First-principles data

With MACE-MPA-0 (machine-learned potential), we obtain for U3PdPt2In3 (P-6) a S-wave velocity of the polycrystalline material of 1.555 km/s and an elastic-constant Debye temperature T_D of 186.3 K.
Calculations on Ti4Ru2Fe4Ir2Zn3Ga (Fmm2) with MACE-MPA-0 (machine-learned potential) yield a S-wave velocity of the polycrystalline material of 2.844 km/s and an elastic-constant Debye temperature T_D of 396.5 K.
Calculations on LaLuW2O8 (C2) with PET-OMAD-S (machine-learned potential) yield a S-wave velocity of the polycrystalline material of 2.110 km/s and an elastic-constant Debye temperature T_D of 299.6 K.
With PET-OMat-S (machine-learned potential), we obtain for Y3ScSb3Te (Amm2) a S-wave velocity of the polycrystalline material of 2.382 km/s and an elastic-constant Debye temperature T_D of 257.5 K.
With DFT (r2SCAN), we obtain for Y4GaAu3 (Cm) a S-wave velocity of the polycrystalline material of 1.833 km/s and an elastic-constant Debye temperature T_D of 212.9 K.
With PET-OMAD-S (machine-learned potential), we obtain for ordered Sc6IrTe0.5Se1.5 (P-6) a S-wave velocity of the polycrystalline material of 2.507 km/s and an elastic-constant Debye temperature T_D of 307.3 K.
Calculations on ordered Ag2HgSnSe1.5S0.5Te2 (Cm) with PET-OMAD-S (machine-learned potential) yield a S-wave velocity of the polycrystalline material of 1.387 km/s and an elastic-constant Debye temperature T_D of 150.6 K.
Calculations on Ta4CoRu7Al4 (P-43m) with PET-OMat-S (machine-learned potential) yield a S-wave velocity of the polycrystalline material of 3.190 km/s and an elastic-constant Debye temperature T_D of 432.9 K.
Calculations on Li6Be3Si2Ge (Imm2) with optB88-vdW yield a S-wave velocity of the polycrystalline material of 4.938 km/s and an elastic-constant Debye temperature T_D of 704.0 K.
With Stillinger-Weber (force field), we obtain for Zn2Cd3HgS4Se2 (P1) a S-wave velocity of the polycrystalline material of 2.503 km/s and an elastic-constant Debye temperature T_D of 287.5 K.
Calculations on Pt4CoNiCu8 (P2/m) with EAM (force field) yield a S-wave velocity of the polycrystalline material of 1.834 km/s and an elastic-constant Debye temperature T_D of 266.6 K.
With SevenNet-l3i5 (machine-learned potential), we obtain for Sc6O4N (C2) a S-wave velocity of the polycrystalline material of 4.154 km/s and an elastic-constant Debye temperature T_D of 595.7 K.